DFT results

Formula & Space group & Theory & Remark & Result \\
\hline
Cu2ZnGeTe2S2 & C2 & phonons at Γ and the response to a field (r2SCAN) & - & static permittivity, as AMSET was given it 14.3; polar phonon's effective energy 28 meV \\
barium calcium zinc phosphide BaCaZnP$_2$ & Cmc2$_1$ & r2SCAN+rVV10 & - & lattice thermal conductivity in its best direction at 300 K by the Boltzmann equation in r2SCAN 3.87 W/(m K); share of the lattice thermal conductivity in r2SCAN with dispersion forces at 300 K that is left in grains of 50 nm 55.9 % \\
Ta3Nb7 & C2/m & DFT (r2SCAN) & - & bulk modulus 184 GPa \\
magnesium manganese oxide Mg$_2$Mn$_3$O$_8$ & C2/m & r2SCAN+U & - & formation energy -2.26 eV per atom \\
cesium lithium terbium chloride Cs$_2$LiTbCl$_6$ & Fm-3m & DFT (r2SCAN) & 4f moments left out & magnetic moment 0.00 μB per atom \\
Li2AgIn & F-43m & DFT (r2SCAN) & - & formation energy -0.31 eV per atom \\
potassium lanthanum telluride KLaTe$_2$ & R-3m & DFT (r2SCAN) & - & lattice thermal conductivity in its best direction at 300 K by the Boltzmann equation in r2SCAN 3.22 W/(m K) \\
bismuth mercury oxide Bi$_2$HgO$_4$ & C2/m & Meep, on r2SCAN with the gap of HSE06 & - & wire-grid extinction ratio at 365 nm 1.0 dB; wire-grid transmittance at 365 nm 96 % \\